1. LaRhPdAu (Pmmm): r2SCAN meta-GGA electron occupation of the 5d subshell per lanthanum atom 2.2, barycentre of the filled part of the La 5d band referenced to the Fermi energy -2.87 eV, electron occupation of the 4f subshell per lanthanum atom 0.3, barycentre of the filled part of the La 4f band referenced to the Fermi energy -1.95 eV, electron occupation of the 4d subshell per rhodium atom 8.5, barycentre of the filled part of the Rh 4d band referenced to the Fermi energy -1.50 eV